AlNi2 in I4/mmm, No. 139 by PBEsol -> lowest optical phonon at the zone centre (negative if imaginary) 206.0 cm⁻¹
MnNi in Cmmm by MEAM (force field) -> lowest optical phonon at the zone centre (negative if imaginary) 153.9 cm⁻¹
Ta4NbW5 in P4/mmm by HSE06 -> lowest optical phonon at the zone centre (negative if imaginary) 32.50 cm⁻¹
NbAgCu4 in F-43m, No. 216, at the lattice parameters of NbRuCu4 by r²SCAN -> lowest optical phonon at the zone centre (negative if imaginary) 113.0 cm⁻¹
Y2H2SeS3 in Pm, No. 6, +0.75% uniaxial deformation along [010] by PET-OMat-S+D3(BJ) (machine-learned potential) -> lowest optical phonon at the zone centre (negative if imaginary) 52.29 cm⁻¹
YZnPO in R-3m, No. 166, +6.75% shear deformation between [1-100] and [11-20] by PBEsol -> lowest optical phonon at the zone centre (negative if imaginary) 83.50 cm⁻¹
Cs2SrPb2Se4 in C2/m, No. 12, (001)-plane biaxial strain: -1.5%, cell clamped out of plane by r²SCAN -> lowest optical phonon at the zone centre (negative if imaginary) 29.36 cm⁻¹, mean electronic relative permittivity 5.532, long-wavelength refractive index (mean over directions) 2.352
HgCdC4N4S4 in I-4, No. 82, uniaxial strain ∥ [100]: +3%, transverse dimensions constant by PBEsol -> lowest optical phonon at the zone centre (negative if imaginary) 30.48 cm⁻¹, mean electronic relative permittivity 3.358, long-wavelength refractive index (mean over directions) 1.833 [expt.: unstrained HgCdC4N4S4 (I-4): refractive index = 1.7489 (single crystal, at 656.3 nm, along c, 293 K)]